Simulation summary

With r2SCAN meta-GGA, we obtain for a Ga atom (neighbours O at 1.83, 1.83 and 1.87 Å; nearest metal Zn at 2.91 Å; 2.07 Å from the defect) at an O vacancy holding one H (charge 0; as H on metal; the missing O was bonded to 1 Ga and 3 Zn; nearest metals Zn at 1.7 Å, Zn at 1.9 Å, Ga at 2.1 Å, Zn at 2.2 Å and In at 3.4 Å) in am-InGaZnO4 (remark: a learned potential made the glass; it may ionize in a larger cell; this form is never the stable one in HSE06) a l = 0 component of the spin population in the atom's PAW augmentation sphere of 0.026 electrons, a p component of the local spin magnetization in the PAW sphere of 0.041 electrons and a d component of the site-projected spin magnetisation (PAW sphere) of 0.011 electrons.